First-principles data

tetragonal Ag2 Tc1 Zn1 (P4/nmm)
functional: r²SCAN
energy of formation: 0.04 eV/atom

Cu4Al9Sb3O22F2 (P-1), no spin
functional: r²SCAN+rVV10
density: 5.21 g/cm³
cohesive energy: 5.52 eV/atom

trigonal As4 Ca2 Cu2 Fe1 Zn1 (P3m1)
functional: r²SCAN
volume: 19.7 Å³/atom

orthorhombic Ge1 Mo2 O7 (Cmmm)
functional: r²SCAN+rVV10
net moment: 0.00 μB/atom